Calculated properties

Q: What does PBE0-D3(BJ) on r2SCAN+rVV10 geometries give for one N2 molecule in Sc₂O₃ in the amorphous state (lowest-energy solute site in one amorphous cell, centred 2.19 Å from the nearest atom of the solute-free host, minimum solute–host separation r(N–O) = 2.36 Å) (remark: not checked against measurements; a learned potential made the glass; bonds of the glass change; for the intact gas, which may also react with the glass)?
A: The gas insertion energy E_ins (w.r.t. the free gas, negative for binding) is 1.25 eV.